[LAK] monoclinic Sn2Sb2Te2Se3 (Cm) (remark: doubtful: it includes the strain energy of another functional's geometry): mixing energy relative to Sn2Sb2Se5 and Sn2Sb2Te5 in the Cm structure = 19.65 meV atom⁻¹